At the hybrid DFT (HSE06) level, LiTc$_{2}$Br$_{8}$ (P1) shows a calculated smallest valence-to-conduction band separation at the same k-point of 1.22 eV. At the hybrid DFT (HSE06) level, Tl$_{3}$Ge$_{2}$Cl$_{7}$ (I4/mmm) shows a calculated smallest valence-to-conduction band separation at the same k-point of 1.70 eV, a calculated energy gap including spin-orbit interaction of 1.62 eV and a calculated lowest direct energy gap with spin–orbit effects of 1.62 eV. At the r2SCAN+U level, Li$_{3}$Ni(AsO$_{4}$)(CO$_{3}$) (P2$_{1}$/m) shows a calculated smallest valence-to-conduction band separation at the same k-point of 4.30 eV. According to hybrid DFT (HSE06), Ta$_{3}$SBr$_{6}$Cl (P3m1) has a calculated smallest valence-to-conduction band separation at the same k-point of 1.59 eV, a calculated energy gap including spin-orbit interaction of 1.60 eV and a calculated lowest direct energy gap with spin–orbit effects of 1.60 eV. At the hybrid DFT (HSE06) level, Cu$_{3}$MgV$_{4}$O$_{14}$ (P1) shows a calculated smallest valence-to-conduction band separation at the same k-point of 3.66 eV. According to hybrid DFT (HSE06), MgSn$_{3}$Br$_{2}$Cl$_{6}$ (C2/m) has a calculated smallest valence-to-conduction band separation at the same k-point of 2.92 eV, a calculated energy gap including spin-orbit interaction of 2.75 eV and a calculated lowest direct energy gap with spin–orbit effects of 2.86 eV. At the GW (G0W0@r2SCAN) level, BaSc$_{2}$(P$_{2}$O$_{7}$)$_{2}$ (P$\bar{1}$) shows a calculated smallest valence-to-conduction band separation at the same k-point of 8.78 eV, a Z$_{VBM}$ of 0.80, a quasiparticle weight at the conduction band minimum of 0.87, a calculated energy gap including spin-orbit interaction of 8.74 eV and a calculated lowest direct energy gap with spin–orbit effects of 8.78 eV. According to GW (G0W0@HSE06), Hg3SeS2 (Cc) has a calculated smallest valence-to-conduction band separation at the same k-point of 0.24 eV, a Z$_{VBM}$ of 0.73 and a quasiparticle weight at the conduction band minimum of 0.76. According to hybrid DFT (HSE06), K$_{2}$Np$_{2}$TiS$_{6}$ (C2/m) has a calculated smallest valence-to-conduction band separation at the same k-point of 0.71 eV. According to hybrid DFT (HSE06), NaBaNiH$_{3}$ (P6$_{3}$/mmc) has a calculated smallest valence-to-conduction band separation at the same k-point of 2.40 eV and a calculated energy gap including spin-orbit interaction of 2.02 eV. According to hybrid DFT (HSE06), CaMgIn$_{2}$Cl$_{6}$ (R$\bar{3}$) has a calculated smallest valence-to-conduction band separation at the same k-point of 4.41 eV and a calculated energy gap including spin-orbit interaction of 4.38 eV. According to hybrid DFT (HSE06), PuBr$_{3}$F (P1) has a calculated smallest valence-to-conduction band separation at the same k-point of 1.55 eV. At the hybrid DFT (HSE06) level, TlPdF6 (P-1) shows a calculated smallest valence-to-conduction band separation at the same k-point of 2.31 eV. At the hybrid DFT (HSE06) level, K$_{3}$Ta$_{3}$Si$_{2}$O$_{13}$ (P$\bar{6}$2m) shows a calculated smallest valence-to-conduction band separation at the same k-point of 4.61 eV, a calculated energy gap including spin-orbit interaction of 4.58 eV and a calculated lowest direct energy gap with spin–orbit effects of 4.58 eV. Experimentally, K3Ta3Si2O13 (phase not stated) has a band gap of 4.1 eV (powder). At the hybrid DFT (HSE06) level, Rb$_{2}$NaNi$_{2}$F$_{7}$ (I4/mmm) shows a calculated smallest valence-to-conduction band separation at the same k-point of 6.31 eV. According to hybrid DFT (HSE06), C$_{20}$H$_{19}$ClN$_{2}$O (P1) has a calculated smallest valence-to-conduction band separation at the same k-point of 4.10 eV and a calculated energy gap including spin-orbit interaction of 4.08 eV.